Calculated properties

At the LC-ωPBE-D3(BJ)/SMD//B3LYP-D4 level, the aqueous cleavage of the Si-Ge bond of SiF3-Ge(SiH3)3 (a cluster model of SiGe) by F⁻ (3 further explicit waters, etchant at 1 mol/L, associative path) (remark: this method missed its lab check) shows a Gibbs energy change from the isolated reactants to the fifth transition state (H transfer) at 25 °C of 4.1 kJ/mol and a product-complex free energy at 25 °C, referenced to the free reactants of -94.7 kJ/mol.
According to ωB97M-V/C-PCM//B3LYP-D4, the aqueous etch step in which water breaks the Ge-O bond of Ge(OH)F$_{2}$-OSiH$_{3}$ (cluster model for SiGe oxide) (neat H₂O, associative path, 3 added explicit H₂O) (remark: this method missed its lab check) has a Gibbs free energy of the fifth transition state (Ge–O bond cleavage) relative to the separated reactants at 25 °C of 13.0 kJ/mol and a product-complex free energy at 25 °C, referenced to the free reactants of 8.8 kJ/mol.